Computed values

Calculations on scission of surface-bound CH$_3$CH into surface-bound CH$_3$ and CH on Mo(111) with harmonic transition-state theory on optB88-vdW//rev-vdW-DF2 (remark: the same calculation in rev-vdW-DF2 missed its lab check on barriers) yield a log10(k$_1$/s⁻¹), forward step, T = 200 °C of 4.0, a log10(k$_1$/s⁻¹), forward step, T = 300 °C of 5.5, a log10(k$_1$/s⁻¹), forward step, T = 400 °C of 6.5 and a 300 °C reverse rate constant per site at unit coverages, log10(k/s⁻¹) of 0.8.

Calculations on CH$_2$C(O)CHC(C)O(a) → CH$_2$C(O)CHCO(a) + C(a) on the ruthenium (0001) surface with harmonic transition-state theory on RPBE//rev-vdW-DF2 yield a log10(k$_1$/s⁻¹), forward step, T = 200 °C of 7.5, a log10(k$_1$/s⁻¹), forward step, T = 300 °C of 8.6, a log10(k$_1$/s⁻¹), forward step, T = 400 °C of 9.4 and a 300 °C reverse rate constant per site at unit coverages, log10(k/s⁻¹) of 3.7.